First-principles data

Crystal & System & Method & Remark & Result \\
\hline
InP(110) surface without adsorbates & neutral N atom on P's site, 1.47 nm² cell & rev-vdW-DF2//r²SCAN+rVV10 & r2SCAN+rVV10 missed its lab check & segregation energy from the sixth atomic layer to the top atomic layer, negative if favourable 0.11 eV; ΔE$_{seg}$(L6→L2), negative for favourable segregation -0.15 eV; E$_{seg}$ (layer 6 → layer 3), negative if favorable 0.08 eV; segregation energy from layer 6 to layer 4, negative if favorable -0.02 eV \\
clean mixed-dimer InP(001)-(2×4) surface & neutral B atom on In's site, 2.77 nm² cell & ωB97M-V//r²SCAN+rVV10 & r2SCAN+rVV10 missed its lab check & segregation energy from the sixth atomic layer to the top atomic layer, negative if favourable 0.37 eV; segregation energy from the sixth atomic layer to the second atomic layer (a fourfold site next to two cations) (negative if favourable) 0.27 eV; segregation energy from the sixth atomic layer to the second atomic layer (a threefold site next to one cation) (negative if favourable) 0.14 eV; segregation energy from layer 6 to layer 4, negative if favorable -0.37 eV \\